Computed values

At the r2SCAN+rVV10 level, a shorted metal-ferroelectric-metal structure of Pca2_1 ZrO2(001) with Ti-terminated TiN(111) as top and bottom electrodes (8 cation planes thick, rock-salt TiN strained to fit the film, abrupt single-domain model, polarization counted from cubic fluorite, with 1 O removed for each outermost cation at its top interface, polarized away from the top interface) (remark: not checked against measurements; a band edge is near the Fermi level in r2SCAN+rVV10, so carriers may spill into the film; electrons in the film probably pin an interface's barrier; a band edge is near the Fermi level in r2SCAN+rVV10, so carriers may spill into the film in the reference capacitor; electrons in the film probably pin an interface's barrier in the reference capacitor) shows a change in conduction band offset at the top electrode relative to the stoichiometric interface of 0.30 eV. At the PBEsol on r2SCAN+rVV10 geometries level, a slab of Pca2_1 Hf0.5Zr0.5O2(001) in contact on both sides with the Si face of short-circuited CoSi2(001) electrodes (8 cation planes thick, ordered alloy, fluorite-type CoSi2 strained to fit the film, abrupt single-domain model, polarization counted from cubic fluorite, with 1/2 O removed and 1/2 F added for each outermost cation at its top interface, polarized away from the top interface) (remark: not checked against measurements; the electrode is strained by up to 5.1%) shows a change in conduction band offset at the top electrode relative to the stoichiometric interface of -0.34 eV. At the TASK on r2SCAN+rVV10 geometries level, (0001)-oriented wurtzite-type AlN between Ru(0001) electrodes at zero bias (8 cation planes thick, hcp Ru strained to fit the film, abrupt single-domain model, with 1/3 N removed for each outermost cation at its top interface, polarized toward the top interface) (remark: not checked against measurements; sensitive to the k-mesh in the reference capacitor) shows a change in conduction band offset at the top electrode relative to the stoichiometric interface of -3.00 eV. According to LDA on r2SCAN+rVV10 geometries, a shorted metal-ferroelectric-metal structure of Pca2_1 ZrO2(001) with W(110) as top and bottom electrodes (8 cation planes thick, bcc W strained to fit the film, abrupt single-domain model, polarization counted from cubic fluorite, with 1/2 O added and 1/2 H added for each outermost cation at its top interface, polarized away from the top interface) (remark: not checked against measurements) has a change in conduction band offset at the top electrode relative to the stoichiometric interface of -0.14 eV.